Simulation summary

According to PET-OMAD-S+D3(BJ) (machine-learned potential), BaMg2Bi2 (P-3m1) (-3% biaxial strain in the (0001) plane) has a lowest optical phonon at the zone centre (negative if imaginary) of 57.29 cm⁻¹.